{"formula": "TaPt2Pd intermetallic", "sg": "Pmmn", "case": "Hf_Ta, substitution level 1/8", "xc": "OFR2", "near-Fermi-level density of states (DOS, window half-width ≈ 0.4 eV) [states/eV per atom]": 0.467}
{"formula": "YIr5 intermetallic", "sg": "P6/mmm", "xc": "DFT (PBEsol)", "near-Fermi-level density of states (DOS, window half-width ≈ 0.4 eV) [states/eV per atom]": 1.252}
{"formula": "Ba3Pd4Au4", "sg": "I-42m", "xc": "hybrid DFT (HSE06)", "remark": "doubtful: the average over energy may be far from the value at the Fermi level itself, and can even change the other way", "near-Fermi-level density of states (DOS, window half-width ≈ 0.4 eV) [states/eV per atom]": 0.130}
{"formula": "Ni2Ag2Cu2Al9 intermetallic", "sg": "P3m1", "case": "Fe_Cu (site 2 of 2), substitution level 1/6", "xc": "hybrid DFT (HSE06)", "near-Fermi-level density of states (DOS, window half-width ≈ 0.4 eV) [states/eV per atom]": 0.171}
{"formula": "iridium nickel germanide (IrNi3Ge2)", "sg": "Pmc2_1", "case": "Si_Ge (next to 4 Ir and 5 Ni), substitution level 1/8", "xc": "HISS", "near-Fermi-level density of states (DOS, window half-width ≈ 0.4 eV) [states/eV per atom]": 0.207}
{"formula": "VPt4Pd2 intermetallic", "sg": "C2/m", "case": "Pd_Pt⁰ (next to 4 Pd, 6 Pt and 2 V), 28-site supercell", "xc": "DFT (r2SCAN)", "near-Fermi-level density of states (DOS, window half-width ≈ 0.4 eV) [states/eV per atom]": 0.963}
{"formula": "lanthanum gold gallium silicide (La2Au4GaSi3)", "sg": "P-4m2", "case": "V_Au⁰ (site 3 of 3), 30-site supercell", "xc": "TM", "near-Fermi-level density of states (DOS, window half-width ≈ 0.4 eV) [states/eV per atom]": 0.403}
{"formula": "L12 Ni3Fe", "sg": "Pm-3m", "case": "Mo_Fe, dopant: Mo, 25%", "xc": "hybrid DFT (HSE06)", "near-Fermi-level density of states (DOS, window half-width ≈ 0.4 eV) [states/eV per atom]": 0.202, "spin polarization ratio near the Fermi energy [%]": 13.18, "total magnetic moment per cell [μ_B]": 22.43, "maximum local spin moment [μ_B]": 3.551}
{"formula": "tantalum vanadium silicide (Ta4V2Si5)", "sg": "C2/c", "case": "As_Si (next to 3 Si, 5 Ta and 2 V), substitution level 1/20", "xc": "DFT (PBEsol)", "near-Fermi-level density of states (DOS, window half-width ≈ 0.4 eV) [states/eV per atom]": 0.560}
{"formula": "Zr3HfTi2Ge2P", "sg": "Amm2", "xc": "hybrid DFT (HSE06)", "near-Fermi-level density of states (DOS, window half-width ≈ 0.4 eV) [states/eV per atom]": 0.282}
{"formula": "Ti3Ni2Au3 intermetallic", "sg": "P-62m", "case": "Sc_Ti, substitution level 1/9", "xc": "DFT (r2SCAN)", "remark": "doubtful: the average over energy may be far from the value at the Fermi level itself, and can even change the other way", "near-Fermi-level density of states (DOS, window half-width ≈ 0.4 eV) [states/eV per atom]": 0.732}
{"formula": "tantalum niobium molybdenum carbide (Ta4NbMoC3)", "sg": "P3m1", "xc": "DFT (PBEsol)", "near-Fermi-level density of states (DOS, window half-width ≈ 0.4 eV) [states/eV per atom]": 0.345}
{"formula": "barium gallium oxide (Ba4Ga2O)", "sg": "P2_1/m", "case": "V_Ga⁰ (6-fold site), 28-site supercell", "xc": "r2SCAN+SOC", "near-Fermi-level density of states (DOS, window half-width ≈ 0.4 eV) [states/eV per atom]": 0.708}
{"formula": "hafnium zirconium titanium nitride (HfZrTi4N6)", "sg": "P3m1", "case": "V_N⁰ (site 5 of 6), 48-site supercell", "xc": "hybrid DFT (HSE06)", "near-Fermi-level density of states (DOS, window half-width ≈ 0.4 eV) [states/eV per atom]": 0.316}
{"formula": "titanium nitride (Ti4N)", "sg": "Pm-3m", "case": "V_Ti⁰ (12-fold site), 35-site supercell", "xc": "hybrid DFT (HSE06)", "near-Fermi-level density of states (DOS, window half-width ≈ 0.4 eV) [states/eV per atom]": 0.650}
{"formula": "Sr2CaIr intermetallic", "sg": "Pnma", "case": "Xe_i⁰, 32-site supercell", "xc": "hybrid DFT (HSE06)", "near-Fermi-level density of states (DOS, window half-width ≈ 0.4 eV) [states/eV per atom]": 0.431}
{"formula": "Ti4WIn3 intermetallic", "sg": "P4/mmm", "case": "V_W⁰, 32-site supercell", "xc": "SCAN+rVV10", "near-Fermi-level density of states (DOS, window half-width ≈ 0.4 eV) [states/eV per atom]": 0.776}
{"formula": "Ba2PdAu6Si", "sg": "R-3m", "case": "neutral Ba interstitial, 30-atom cell", "xc": "r2SCAN+D3(BJ)-ATM", "near-Fermi-level density of states (DOS, window half-width ≈ 0.4 eV) [states/eV per atom]": 0.378}
{"formula": "Y4PdGa12 intermetallic", "sg": "Im-3m", "case": "N_i⁰, 34-site supercell", "xc": "DFT (r2SCAN)", "near-Fermi-level density of states (DOS, window half-width ≈ 0.4 eV) [states/eV per atom]": 0.256}
{"formula": "body-centered cubic wolfram", "case": "Sb_W, substitution level 1/32", "xc": "DFT (r2SCAN)", "near-Fermi-level density of states (DOS, window half-width ≈ 0.4 eV) [states/eV per atom]": 0.444}
{"formula": "Nb2Pt9Al intermetallic", "sg": "P4/mmm", "case": "V_Pt⁰ (site 1 of 4), 24-site supercell", "xc": "hybrid DFT (HSE06)", "near-Fermi-level density of states (DOS, window half-width ≈ 0.4 eV) [states/eV per atom]": 0.453}
{"formula": "AlB2-type yttrium diboride", "sg": "P6/mmm", "case": "Gd_Y, substitution level 1/18", "xc": "hybrid DFT (HSE06)", "near-Fermi-level density of states (DOS, window half-width ≈ 0.4 eV) [states/eV per atom]": 0.247, "spin polarization ratio near the Fermi energy [%]": 0.21, "total magnetic moment per cell [μ_B]": 7.378, "maximum local spin moment [μ_B]": 7.084}
{"formula": "Fe5Co intermetallic", "sg": "P-3m1", "xc": "r2SCAN+rVV10", "near-Fermi-level density of states (DOS, window half-width ≈ 0.4 eV) [states/eV per atom]": 1.346}
{"formula": "MgNi2Cu3", "sg": "C2/m", "xc": "DFT (r2SCAN)", "near-Fermi-level density of states (DOS, window half-width ≈ 0.4 eV) [states/eV per atom]": 0.600}